DFT results

When GaNi$_{2}$Ta$_{2}$ (#65) is calculated with DFT-PBEsol, the bulk resistivity at room temperature is 23.7 uOhm cm.